Na2SnF6 in P-31m, O substituting for F, 1 in 36; SevenNet-l3i5 (machine-learned potential); substitutional energy 3.6 eV
rhombohedral In2Cu9Zr in R-3m, neutral In-on-Cu antisite defect (site 3 of 3), 36-atom supercell, elemental reference states; WC (remark: doubtful: it includes the strain energy of another functional's geometry); formation energy E_f 0.6 eV
CaTlI3 in P21/m, sheet, 3 layers; HISS+SOC; E_vac − E_VBM 6.5 eV
trigonal Pb2Ag5O6 in P-31m, neutral interstitial C, 26-atom supercell, elemental reference states; HSE06 hybrid DFT (remark: doubtful: it includes the strain energy of another functional's geometry); formation energy E_f 0.5 eV
trigonal AgCo in P-3m1; N12; density of states within about 0.4 eV of the Fermi energy 0.781 states/eV per atom; spin polarization around the Fermi energy -61.10 %; largest on-site spin moment 1.661 Bohr magnetons
monoclinic Cd2SeTe in Cm, (010)-oriented surface, 8.9 Å thick layer; r2SCAN meta-GGA; computed bandgap 1.9 eV
tetragonal BiSn3Sc2 in I41/amd, Ge on the Sn site (next to 2 Bi, 6 Sc and 4 Sn), 1/12 substitution; r2SCAN meta-GGA; substitutional energy 0.1 eV
tetragonal NiMgSi in I4/mmm, neutral Si-on-Mg antisite defect, supercell of 30 atoms; r2SCAN meta-GGA; average outward displacement of the defect's nearest neighbors -0.085 angstrom; maximum displacement of a host atom from its unrelaxed position 0.234 angstrom